First-principles data

Calculations on Ti2NbZnN (P4/mmm, tetragonal) with DFT-r2SCAN yield an atomic volume of 14.1 A^3/atom.
With DFT-r2SCAN, we obtain for KCa7Si3O12F3 (P31c) a formation energy relative to the convex hull of 0.0 meV atom⁻¹, a cohesive energy per atom of 5.95 eV per atom and a calculated density of 3.25 g/cm^3.
Calculations on Ca3ZrNb2N6 (C2/m, monoclinic) with DFT-r2SCAN yield an absorption cross section per particle volume (C_abs/V) for a small sphere immersed in water, 400 to 700 nm of 8.0 μm²/μm³ and an absorption cross section per particle volume (C_abs/V) for a small sphere immersed in water, 700 to 1350 nm of 22 μm²/μm³.
Calculations on RbMo3S3 (P63/m, hexagonal) with DFT-r2SCAN yield an EFG Vzz (Rb) of 2.41 ×10²¹ V/m², an asymmetry parameter of the electric field gradient at Rb of 0.00, a magnitude of the Rb quadrupole coupling constant of 7.79 MHz, a highest pure quadrupole resonance frequency of rubidium of 3.90 MHz, an EFG Vzz (Mo) of 6.78 ×10²¹ V/m² and an asymmetry parameter of the electric field gradient at Mo of 0.77.
Calculations on Hf2ZrRu (P4/mmm) with DFT-r2SCAN yield a R at λ = 450 nm of 51 %, a R at λ = 550 nm of 53 %, a R at λ = 633 nm of 55 % and a R at λ = 650 nm of 55 %.
Calculations on Hf2Ti4Al3C3 (C2/c, monoclinic) with DFT-r2SCAN yield a NN Ti–C separation of 2.10 Å, a NN Hf–C separation of 2.26 Å and a closest Al–Al contact distance of 2.73 Å.
Calculations on Ba2In2O5 (Pmm2) with DFT-r2SCAN yield an average Bader charge of Ba of 1.56 e, an average Bader charge of In of 1.83 e and an average Bader charge of O of -1.35 e.
Calculations on Ta5Ga3B (P63/mcm) with DFT-r2SCAN yield a NN Ta–B separation of 2.30 Å, a closest Ta–Ta contact distance of 2.65 Å and a NN Ta–Ga separation of 2.71 Å.
Calculations on Li2NpPuN4 (I-4m2) with DFT-r2SCAN yield a hole effective mass in the ab plane of 0.34 m_e and a hole eff. mass (c direction) of 1.8 m_e.
Calculations on Mg2Ag2Zn3 (C2/m) with DFT-r2SCAN yield a hyperbolic window width of 0.00 eV and a mean imaginary dielectric constant ε₂ due to interband transitions at wavelengths of 800 to 2500 nm of 41.
With DFT-r2SCAN, we obtain for Ca3Ga2Al4 (C2/m) an average Bader charge of Ca of 1.33 e, an average Bader charge of Ga of -1.80 e and an average Bader charge of Al of -0.10 e.
With DFT-r2SCAN, we obtain for Fe6GaGe (P-6m2, hexagonal) a partial DOS of Fe 3d states at EF per eV and Fe atom of 0.51, a partial DOS of Ga 4s states at EF per eV and Ga atom of 0.049, a partial DOS of Ga 4p states at EF per eV and Ga atom of 0.27, a partial DOS of Ge 4s states at EF per eV and Ge atom of 0.042 and a partial DOS of Ge 4p states at EF per eV and Ge atom of 0.33.